Computed values

the MoO2Br2/SiH3N(CH3)2 thermal ALD process for MoSi2 on Si-terminated hexagonal MoSi2(10-11) (doses: 10 Pa for 2 s then 100 Pa for 10 s, with 5 s purges) was studied in a mean-field microkinetic model on RPBE//rev-vdW-DF2 (worse than guessing on published processes) (remark: this model missed its lab check; some by-products' volatility is assumed; saturation is unsure, as dense layers rebuild the surface; no growth of MoSi2, with solid SiO2 favoured; that may be false, as this functional puts deposition too far uphill), where its net number of Mo atoms deposited per unit area per cycle at 100 °C equals 0.00 atoms/nm², its net number of Si atoms deposited per unit area per cycle at 100 °C equals 0.00 atoms/nm², its net number of Mo atoms deposited per unit area per cycle at 200 °C equals 0.00 atoms/nm², its net number of Si atoms deposited per unit area per cycle at 200 °C equals 0.00 atoms/nm², its net number of Mo atoms deposited per unit area per cycle at 300 °C equals 0.00 atoms/nm² and its net number of Si atoms deposited per unit area per cycle at 300 °C equals 0.00 atoms/nm². A Zn atom (bonded to 4 O at 1.98 to 2.19 Å) in amorphous In-Zn oxide (In:Zn = 1:5) (defect-free, quenched sample 3) was studied in LAK on r²SCAN geometries (remark: such values missed their lab check; a learned potential made the glass), where its zinc-67 quadrupolar coupling C_Q equals -17.6 MHz. Within RPBE//r²SCAN+rVV10, the ligand transfer F* + Al(CH3)3 → CH3* + AlF(CH3)2, which hands CH3 to a top Al atom (originally bonded to 2 O and 2 F; already with 1 CH3 in place of as many F) on fluorinated α-Al2O3 (0001) surface with an F coverage of 10.2 nm⁻² (lateral cell area of 1.37 nm²) (remark: not checked against measurements; the ligand ends on another atom; the starting surface has a lower form) is found to have a reaction energy from the most strongly bound state found to the separated products of 0.94 eV. Within r²SCAN+rVV10 on rev-vdW-DF2 geometries, an ordered monolayer of the amine C10H6F17N (R-NH2 → RNH2*, R = 1H,1H,2H,2H-perfluorodecyl) on (0001) face of bare ruthenium (remark: this kind of calculation missed its lab check) is found to have a most stable coverage by energy per molecule (among 2.27, 2.65 and 3.17) of 2.27 molecules/nm². Within LDA, a bilayer of α-In2Se3-type In2Te3 (fourfold side up) on α-In2Se3-type In2Te3 (fourfold side down) sliding from AbBcA BcAaB to AbBcA CaBbC stacking (stacking written from the bottom layer up, anion sites capitalized) (remark: not checked against measurements; a layer's own planes slip at some shifts, so it may keep its form only by symmetry) is found to have an a (fixed at the monolayer value) of 4.264 Å. Within optB86b-vdW on r²SCAN geometries, dissolved K in WC in P-6m2 (rich limits set by the pure elements or spontaneous vacancies, ignoring other compounds) (remark: the same calculation in r2SCAN missed its lab check; may not be converged with the cell's size; this route is in doubt) is found to have an activation energy for W-vacancy-mediated diffusion at equilibrium under W-rich conditions, referenced to the most stable site of 8.51 eV and an equilibrium E_a for W-vacancy-assisted diffusion from the ground-state site, C-rich of 8.02 eV. An ordered monolayer of the carboxylic acid C9H18O2 (R-COOH → RCOO* + ½ H2, R = octyl) on bare Pd(111) (4.36 molecules per nm², 2 per cell) was studied in rev-vdW-DF2 (remark: this kind of calculation missed its lab check; r2SCAN+rVV10's magnetism here may be an artefact), where its ML thickness (top atom of uncoated substrate to top atom of film, leaving out H) equals 10.5 Å. A Zn atom (bonded to 4 O; 2.63 Å from the defect) at interstitial H (charge -1; as a hydroxyl; nearest metals Zn at 2.4 Å, In at 2.5 Å, Zn at 2.6 Å, Zn at 3.0 Å and In at 3.0 Å) in amorphous multicomponent oxide with In, Ga and Zn cations in a mole ratio of 2:1:2 was studied in r2SCAN (remark: not checked against measurements; a learned potential made the glass; it may ionize in a larger cell; metals trap two of the electrons, and in HSE06 such forms are almost never as stable as charge +1; includes a lasting rearrangement of the glass; without the cell's charged background, about 0.2 eV higher per unit of positive charge; with the core hole its sign may differ), where its Zn 1s binding energy shift without final-state effects, relative to the Zn average in the defect-free film equals 0.47 eV and its initial-state contribution to the Zn 1s binding energy shift, referenced to the same atom with no defect present equals 0.29 eV.